First-principles data

tetragonal ZrTi2GaC [No. 123] | DFT (r2SCAN) | electric field gradient V_zz at Zr: -20.0 ×10²¹ V/m² | asymmetry parameter η of the Zr EFG tensor: 0.00 | modulus of the zirconium nuclear quadrupole coupling e²Qq/h: 85.2 MHz | highest nuclear quadrupole resonance frequency of zirconium: 25.6 MHz | electric field gradient V_zz at Ti: -13.5 ×10²¹ V/m² | asymmetry parameter η of the Ti EFG tensor: 0.20